Simulation summary

At the DFT-HSE06 level, a neutral vacancy on the S sublattice (site 3 of 3) in Ba2ThCu2S5 in C2/m (30-atom supercell, referenced to the pure elements) (remark: doubtful: it includes the strain energy of another functional's geometry) shows an energy of formation of 4.33 eV. At the DFT-r2SCAN level, a (11-20) film of HfTe (about 7 Å thick, with S for the outermost Te) shows an EA of 3.39 eV. At the rev-vdW-DF2 level, Pb2Sn6Se5S3 in Cm shows a formation energy of -0.52 eV atom⁻¹. At the DFT-PBEsol level, Sn substituting for Al in GaAlNP in P-4m2 (1 out of 8) shows a ΔE_sub of 1.97 eV. At the DFT-PBEsol level, Ti substituting for Sn in Sc3SnO in C2/m (1 in 6) shows a ΔE_sub of 1.47 eV. According to DFT-r2SCAN, the (010) surface of In2AlBSb4 in Cm (8.6 Å film) has a VBM depth below vacuum of 4.88 eV. At the DFT-PBEsol level, V3W3Mo2 in Immm (remark: without LO-TO splitting) shows a highest optical phonon frequency at Γ of 302 cm⁻¹. At the HSE12s level, the (010) surface plane of Cs2PdS2 in Immm (7.4 Å thick layer) shows a VBM depth below vacuum of 4.10 eV. According to DFT-HSE06, vanadium substituting for Sc (site 3 of 3) in Sc5O2 in P-1 (1 out of 20) has a ΔE_sub of 1.18 eV. At the DFT-r2SCAN level, Ba4Ag2O in P2_1/m shows an a of 7.765 angstrom, a lattice constant b of 8.071 angstrom and a unit-cell parameter c of 9.289 angstrom. According to r²SCAN+D3(BJ)-ATM, a 2D sheet of Ac2SiBr2 in P-3m1 (1 ML) has a formation energy of -1.69 eV atom⁻¹. At the DFT-r2SCAN level, Pd substituting for Ag in AgInGa5 in P4/mmm (1 in 8) shows an a of 4.067 angstrom, a unit-cell parameter c of 8.257 angstrom, a mean distance between the dopant and its 12 nearest neighbours of 2.809 angstrom and a ΔV_atom/V_atom of -0.765 %. According to SevenNet-0 (machine-learned potential), RhPt3Pd3 in R-3 has a volume per atom of 15.4 Å3/atom. According to DFT-r2SCAN, the (001) surface plane of Ti2MoGe6 in C222 (20.1 Å thick layer) has a specific surface energy of 1.58 J/m2. At the DFT-PBEsol level, W substituting for Mo in MoRu5 in Amm2 (1 out of 6) shows a DOS within ~0.4 eV of EF of 0.855 states/eV per atom. According to rev-vdW-DF2, a (110)-oriented slab of ZnAl3 (approximately 8 Å thick, {100} in cubic notation) has a DOS within ~0.2 eV of EF of 0.438 states/eV per atom. According to DFT-r2SCAN, a neutral Cl vacancy in InCdTiCl6 in P312 (27-atom cell) has a mean outward relaxation of the nearest neighbours around the defect of 0.409 angstrom and a max. displacement of host atoms of 0.462 angstrom. At the r²SCAN+SOC level, the (010) surface of CaPtGa2 in Cmcm (15.1 Å film) shows a vacuum work function of 2.76 eV. According to DFT (LDA), O substituting for Cl (site 2 of 3) in MoSCl3 in P-1 (1 out of 24) (remark: doubtful: it includes the strain energy of another functional's geometry) has a ΔE_sub of -0.86 eV. At the vdW-DF-cx level, IrSbTe in P2_13 (remark: doubtful: it includes the strain energy of another functional's geometry) shows a formation energy of -0.38 eV atom⁻¹. At the HSEsol level, a (110)-oriented slab of CoGaGe (slab thickness of about 10 Å, surface indexed in the ordered cell) shows a computed energy gap of 0.00 eV. According to DFT-PBEsol, Zr3Ge in I-4 has a DOS within ~0.4 eV of EF of 0.973 states/eV per atom. At the rev-vdW-DF2 level, a 2D sheet of AlTe in C2/m (2 monolayers) shows an energy of cleavage of 0.26 J/m2. According to DFT-r2SCAN, the (11-20) surface plane of KLuO2 in P6_3/mmc (8.4 Å thick layer) has an EA of 0.91 eV.